Crystal & Case & Method & Remark & Result \\
\hline
reaction Ru(PhEt)(chd)* → Ru(PhEt)* + chd* on Ru(0001) precovered with 1.3 PhEt per nm² & 1.59 nm² cell, PhEt: ethylbenzene, chd: 1,3-cyclohexadiene & harmonic transition-state theory on rev-vdW-DF2 & this method missed its lab check on clean surfaces' barriers; the path may rise further; only an estimate, as no saddle converged; may be too fast, as any rise to the separated fragments isn't counted & log10 of the forward rate constant in s⁻¹ (200 °C) 3.5; log10 of the forward rate constant in s⁻¹ (300 °C) 5.0; log10 of the forward rate constant in s⁻¹ (400 °C) 6.0 \\
the reaction cyclo[CCH(O)CHCHCHCH]* + O* → cyclo[CCCH(O)CHCHCH]* + OH* on Rh(211) & - & harmonic transition-state theory on RPBE//rev-vdW-DF2 & - & log10 of the forward rate constant in s⁻¹ (200 °C, per site at unit coverages) 3.2; log10 of the forward rate constant in s⁻¹ (300 °C, per site at unit coverages) 5.0; log10 of the forward rate constant in s⁻¹ (400 °C, per site at unit coverages) 6.2; log10 of the backward rate constant in s⁻¹ (300 °C, per site at unit coverages) 1.8 \\
the reaction RuF* → Ru* + F* on Al-terminated RuAl(100) & - & harmonic transition-state theory on RPBE//rev-vdW-DF2 & an earlier saddle may be higher & log10 of the forward rate constant in s⁻¹ (200 °C) 11.4; log10 of the forward rate constant in s⁻¹ (300 °C) 11.5; log10 of the forward rate constant in s⁻¹ (400 °C) 11.7; log10 of the backward rate constant in s⁻¹ (300 °C, per site at unit coverages) 5.3 \\
Al(N(CH3)2)I* decomposition to Al(N(CH3)2)* + I* on the aluminum-terminated (110) surface of Al3Ti & - & harmonic transition-state theory on optB88-vdW//rev-vdW-DF2 & the same calculation in rev-vdW-DF2 missed its lab check on barriers & log10 of the forward rate constant in s⁻¹ (200 °C) 1.8; log10 of the forward rate constant in s⁻¹ (300 °C) 3.6; log10 of the forward rate constant in s⁻¹ (400 °C) 5.0; log10 of the backward rate constant in s⁻¹ (300 °C, per site at unit coverages) 10.3 \\